Within r²SCAN+U, CoWO3(BO3) (P21/m) is found to have a net magnetization of 0.00 μ_B/atom.

Within HSEsol, elpasolite Cs2NaInBr6 is found to have a net magnetization of 0.00 μ_B/atom.